{"formula": "tetragonal calcium lanthanum telluride CaLa4Te5", "sg": "I4/mmm", "case": "neutral lanthanum-site vacancy (site 1 of 2), 50 atoms per supercell, pure elements as reference", "xc": "LDA", "remark": "doubtful: it includes the strain energy of another functional's geometry", "E_f [eV]": 1.82}
{"formula": "tetragonal gold silver aluminum telluride Au2AgAlTe4", "sg": "I-42m", "case": "neutral tellurium-site vacancy, 32 atoms per supercell, pure elements as reference", "xc": "HSE06", "remark": "doubtful: it includes the strain energy of another functional's geometry", "E_f [eV]": 0.94}
{"formula": "tetragonal Sr-Y-Ga compound SrYGa", "sg": "P4/nmm", "case": "neutral hydrogen interstitial, 24 atoms per supercell, pure elements as reference", "xc": "HSE06", "remark": "doubtful: it includes the strain energy of another functional's geometry", "E_f [eV]": -0.34}
{"formula": "orthorhombic ordered CsCuS0.5Se0.5", "sg": "Amm2", "case": "neutral copper-on-sulfur antisite defect, 36 atoms per supercell, pure elements as reference", "xc": "HSE06", "E_f [eV]": 4.68}
{"formula": "monoclinic ordered HfS1.5Se0.5", "sg": "P2_1/m", "case": "neutral hydrogen interstitial, 24 atoms per supercell, pure elements as reference", "xc": "r2SCAN+D3(BJ)-ATM", "E_f [eV]": 0.97}
{"formula": "cubic chromium tin selenide Cr4SnSe8", "sg": "F-43m", "case": "neutral tin-on-chromium antisite defect, 26 atoms per supercell, pure elements as reference", "xc": "HSE06", "remark": "doubtful: it includes the strain energy of another functional's geometry", "E_f [eV]": 1.63}
{"formula": "tetragonal Y-Rh-Pt compound YRhPt2", "sg": "P4/mmm", "case": "neutral platinum-site vacancy, 32 atoms per supercell, pure elements as reference", "xc": "PET-OMAD-S (machine-learned potential)", "E_f [eV]": 1.94}
{"formula": "ordered In2SSe1.5Te0.5", "case": "neutral tellurium-on-sulfur antisite defect (site 1 of 2) in a sheet, 20 atoms per supercell, pure elements as reference", "xc": "PBEsol", "E_f [eV]": 0.68}
{"formula": "monoclinic Y-Nb-Fe compound Y3NbFe8", "sg": "Cm", "case": "neutral yttrium-site vacancy (next to 12 Fe, 3 Nb and 1 Y), 36 atoms per supercell, pure elements as reference", "xc": "r2SCAN+rVV10", "remark": "doubtful: it includes the strain energy of another functional's geometry", "E_f [eV]": 3.47}
{"formula": "orthorhombic ordered PtGe0.5Si0.5", "sg": "Pmc2_1", "case": "neutral platinum-site vacancy (site 2 of 4), 32 atoms per supercell, pure elements as reference", "xc": "PBEsol", "E_f [eV]": 1.38}
{"formula": "Co2AgCu2Al5", "sg": "Cm", "case": "neutral Al vacancy (6-fold site), 30-atom cell, from the pure elements", "xc": "vdW-DF-cx", "remark": "doubtful: it includes the strain energy of another functional's geometry", "E_f [eV]": 2.69}
{"formula": "tetragonal Hf-Ru-Ga compound HfRuGa5", "sg": "P4/mmm", "case": "neutral ruthenium-on-gallium antisite defect (11-fold site), 28 atoms per supercell, pure elements as reference", "xc": "r2SCAN+SOC", "E_f [eV]": 0.55}